Simulation summary

[r2SCAN] O vacancy with added N near the interface of monoclinic HfO2(001) on amorphous SiO2, z = 0.6 Å into amorphous SiO2, with z = 0 at interface 1 (remark: one site in one model; the defect moves or rebonds away from this site; includes a wider rearrangement of the stack; its depth differs with its charge; the same calculation in HSE06 missed its lab check): height of the +2/+1 charge-state transition level above the valence band maximum of monoclinic HfO2 = 0.87 eV